crystal; symmetry; system; theory; remark; result
VCo7; P-6m2; neutral V-on-Co antisite (site 2 of 3), 24-atom cell, V-rich; SOGGA; doubtful: it includes the strain energy of another functional's geometry; defect formation enthalpy ΔH_f -0.1 eV
double perovskite Ca2MnWO6; -; -; PBEsol+DMFT; not the ground state; "max. long-lived d moment (PM state) 4.776 Bohr magnetons; largest unscreened (instantaneous) d-shell local moment 4.799 Bohr magnetons"
SrSnS2; P21/m; -; vdW-DF-cx; doubtful: it includes the strain energy of another functional's geometry; ΔH_f -1.4 eV/atom
tetragonal Nb6VPt; I4/mmm, No. 139; point defect Vac_V^×, supercell of 32 atoms; r2SCAN+SOC; -; near-Fermi-level density of states (DOS, window half-width ≈ 0.4 eV) 0.920 states/eV per atom
monoclinic Pt2NiCu2Al7; Cm, No. 8; -; HISS; -; near-Fermi-level density of states (DOS, window half-width ≈ 0.4 eV) 0.342 states/eV per atom
BaAl2Si2; I4/mmm; -; HSE03+SOC; -; near-Fermi-level density of states (DOS, window half-width ≈ 0.4 eV) 0.222 states/eV per atom
tetragonal Cr5Al; P4/mmm, No. 123; (101) slab, d_slab = 10.9 Å; DFT-PBEsol; doubtful; net magnetic moment μ 0.4 Bohr magnetons per atom
rhombohedral In3Al2N2P3; R3m, No. 160; -; DFT-PBEsol; -; volume per atom 19 A^3/atom
NdIrP; I41md; (110) surface, 4.3 Å film; DFT-r2SCAN; -; vacuum work function 3.1 eV
cubic Ra2LaOsO6; Fm-3m, No. 225; (110) slab, d_slab = 6.1 Å; DFT-r2SCAN; not the ground state; surface energy σ 1.2 J/m^2
orthorhombic BaMgAuGa2; Imm2, No. 44; (100) slab, d_slab = 4.5 Å; r2SCAN+SOC; -; calculated electronic band gap 0.0 eV
orthorhombic IrIn3; Pnma, No. 62; (110) slab, d_slab = 11.1 Å; DFT-r2SCAN; -; "nearest-neighbor distance averaged over all atoms 2.725 Å; film thickness t from the outermost nuclear positions 9.805 Å; shortest nearest-neighbor distance 2.622 Å"
Cu2Ga2S3Te; C2; P substituting for S (site 1 of 2), 1 in 12; DFT-HSE06; -; "calculated largest gap near E_F 1.420 eV; calculated occupied-unoccupied gap 0.000 eV"
monoclinic Co2Pt2Rh3; Cm, No. 8; -; DFT-PBEsol; -; calculated electronic band gap 0.0 eV
monoclinic CaZrGe2O7; C2, No. 5; -; MACE-MPA-0 (machine-learned potential); -; volume per atom 14 A^3/atom
V3Ru2Fe2; -; film, in (0001) orientation,, approximately 12 Å thick, indexed in the ordered unit cell, with Ni on the outermost Fe sites; DFT-r2SCAN; doubtful: the cells may be in different spin or electronic states, so their differences needn't come from the stated change; "near-Fermi-level density of states (DOS, window half-width ≈ 0.2 eV) 0.766 states/eV per atom; spin polarization near E_F 27.76 %"
orthorhombic Pb3Ti2SnO9; Pmm2, No. 25; point defect V_O^× (site 3 of 6), supercell of 30 atoms; HSEsol; -; "calculated largest gap near E_F 2.165 eV; calculated occupied-unoccupied gap 0.778 eV"
monoclinic Na2H2Cl3F; Pm, No. 6; -; PET-MAD-S 1.6+D3(BJ) (machine-learned potential); -; enthalpy of mixing ΔH_mix from the Pnnm end members NaHF2 and NaHCl2 22.58 meV atom⁻¹
CaTaN2; R-3m; (10-10) surface, 4.5 Å film; DFT-r2SCAN; -; near-Fermi-level density of states (DOS, window half-width ≈ 0.2 eV) 0.345 states/eV per atom
Ca2MnI6; P-31m; -; rVV10; doubtful; directionally averaged hole effective mass (harmonic mean) 0.945 m_e
Zr3Se; -; film, in (110) orientation,, thickness: approx. 8 Å; mTASK; -; vacuum work function 2.5 eV
orthorhombic RhPt2B; Pmmn, No. 59; (100) slab, d_slab = 8.3 Å; SG4; doubtful: the cells may differ in a second way, such as a distortion that only some of them made, so their differences needn't come from the stated change; near-Fermi-level density of states (DOS, window half-width ≈ 0.2 eV) 0.821 states/eV per atom
monoclinic Mg2Cd3S2Se3; Cm, No. 8; (010) slab, d_slab = 4.2 Å; DFT-PBEsol; -; E_vac − E_VBM 6.1 eV
orthorhombic Mg2PN3; Cmc21, No. 36; point defect Se_P, 1/6 substitution; DFT-HSE06; -; "calculated occupied-unoccupied gap 1.726 eV; net spin magnetisation per cell 1 Bohr magnetons; largest local magnetic moment (spin contribution) 0.368 Bohr magnetons"